DFT results

compound  case  theory  remark  result
the gas-phase dissociative ionization e⁻ + SnH2(AsH3) → SnH(AsH3) + H⁺ + 2 e⁻  -  B2GP-PLYP-D3(BJ)//ωB97X-D3(BJ)  not checked against measurements  thermochemical reaction threshold ΔE(0 K) 16.16 eV
amorphous InGaZnO4 (cooled at 270 K/ps)  In atom (with a share of the trapped electrons; neighbours O at 2.19, 2.21, 2.31 and 2.31 Å; nearest metal In at 2.83 Å; 3.45 Å from the defect) at interstitial H (charge -1; as a hydroxyl; nearest metals Ga at 2.5 Å, In at 2.7 Å, Zn at 3.0 Å, In at 3.4 Å and In at 3.5 Å)  LAK on r2SCAN geometries  such values missed their lab check, which had only other elements; a learned potential made the glass; it may ionize in a larger cell; metals trap two of the electrons, and in HSE06 such forms are almost never as stable as charge +1; the sign means little, as η is near 1  indium-115 quadrupolar coupling C_Q -207 MHz; quadrupolar asymmetry parameter ηQ 0.81